First-principles data

[HSE] C4H4N8 (P21/c): calculated band gap = 3.3 eV
[r2SCAN+rVV10] SiTeS (#12): calculated band gap = 1.3 eV
[HSE] Ta₃O₂ (#39): calculated band gap = 0.0 eV
[r²SCAN] CuCeSi₂ (#63): calculated band gap = 0.0 eV
[r²SCAN] Sc₆SbS₄ (#63): calculated band gap = 0.0 eV
[HSE] SnRb₂O₂S (#63): calculated band gap = 3.5 eV
[r²SCAN] InCu₃ (#59): calculated band gap = 0.0 eV
[G0W0 with spin-orbit coupling] Ga₃SiCN₃ (#6): calculated band gap = 4.1 eV
[HSE] InCu₂S₃ (#43): calculated band gap = 0.0 eV
[r2SCANh] TiLaO₂N (#24): calculated band gap = 2.2 eV
[r2SCAN+rVV10] PtSb₁₅Si₁₆Te₄₈ (#1): calculated band gap = 0.4 eV
[HSE] PdAs2O6 (P-31m): calculated band gap = 3.5 eV
[HSEsol] Zn₇Cd₁₆HgSe₁₆S₈ (#6): calculated band gap = 1.8 eV
[HSE] SnBa₃O₄ (#31): calculated band gap = 2.9 eV
[HSE] GaLa₂P (#63): calculated band gap = 0.0 eV
[HSE] 6H-MgRbF₃: calculated band gap = 9.3 eV
[evGW0] HgInPSe (R3m): calculated band gap = 0.6 eV
[r²SCAN] LaB₅C (#99): calculated band gap = 0.0 eV
[DD-r2SCANH] Ca3Si8P14 (P21/c): calculated band gap = 1.6 eV
[HSE] Hf₇RhO₁₆ (#1): calculated band gap = 2.1 eV
[revTPSS] CoHoSi (#129) (remark: 4f levels left out): calculated band gap = 0.0 eV
[HSE] Pb4Hf3TeO13 (R3m): calculated band gap = 2.5 eV
[r²SCAN] GaZnZr₄ (#97): calculated band gap = 0.0 eV
[r²SCAN] Sr₃B₂O₆ (#167): calculated band gap = 5.2 eV